First-principles data

PdAu4Ag4 [I4/mmm], (100) surface, 8.6 Å film | MS0 | workfunction 4.65 eV
MgZrRh [Pnma], (001) surface, 16.3 Å film | r2SCAN+rVV10 | workfunction 3.55 eV
SrIrZn2 [P63/mmc], (10-10) surface, 3.7 Å film | r2SCAN (remark: doubtful) | workfunction 3.97 eV
Sc₅PdGa₄ [P4/mmm], (101)-oriented surface, 13.0 Å thick film | SG4 | workfunction 3.53 eV